Within PBEsol on HSE06 geometries, Ca on Hf's site next to N on O's site in monoclinic HfO2 (P21/c) (charge +2, spin 1/2, on the O site with 3 Hf at a mean 2.08 Å, about C1 symmetry, nucleus: O with 1 N at 1.36 Å, 2 Hf at 2.12 to 2.40 Å and 1 Ca at 2.29 Å, 1.36 Å from the atom with the most spin) is found to have a ¹⁷O hyperfine coupling (A_xx + A_yy + A_zz)/3 of -5.70 MHz, an A_dip(¹⁷O) (A∥ = A_iso + 2A_dip) of -22.5 MHz, a ¹⁷O C_Q of -10.2 MHz and a spin-up minus spin-down electron count in the atom's Voronoi cell of 0.130 electrons. K on Ga's site in β-Ga2O3 (C2/m) (charge +1, spin 3/2, on the Ga site with 4 O at a mean 1.84 Å, about C1 symmetry, nucleus: O with 2 Ga at 1.98 to 1.99 Å and 1 K at 2.22 Å, with the most spin) was studied in DD-PBE0 on HSE06 geometries (remark: a lower, rearranged state exists), where its ¹⁷O hyperfine coupling (A_xx + A_yy + A_zz)/3 equals -17.0 MHz, its A_dip(¹⁷O) (A∥ = A_iso + 2A_dip) equals -44.1 MHz, its ¹⁷O C_Q equals -13.6 MHz and its spin-up minus spin-down electron count in the atom's Voronoi cell equals 0.860 electrons. Within DD-PBE0 on HSE06 geometries, a Se atom occupying an O lattice site (SeO) in monoclinic ZrO₂ (charge -1, spin 1/2, on the O site with 3 Zr at a mean 2.09 Å, about C1 symmetry, nucleus: O with 4 Zr at 2.15 to 2.27 Å, 2.27 Å from the atom with the most spin) is found to have a ¹⁷O hyperfine coupling (A_xx + A_yy + A_zz)/3 of 1.72 MHz, an A_dip(¹⁷O) (A∥ = A_iso + 2A_dip) of -1.99 MHz, a ¹⁷O C_Q of -0.81 MHz and a spin-up minus spin-down electron count in the atom's Voronoi cell of 0.023 electrons. Within r2SCAN on HSE06 geometries, Bi on Al's site in α-Al2O3 (R-3c) (charge -1, spin 1/2, about C3 symmetry, nucleus: O with 3 Al at 1.81 to 1.91 Å and 1 Bi at 2.14 Å, 2.14 Å from the atom with the most spin, mean of 3 alike) (remark: in a test radical the isotropic part was over 25% off the all-electron value) is found to have a ¹⁷O hyperfine coupling (A_xx + A_yy + A_zz)/3 of -0.95 MHz and an A_dip(¹⁷O) (A∥ = A_iso + 2A_dip) of -3.75 MHz.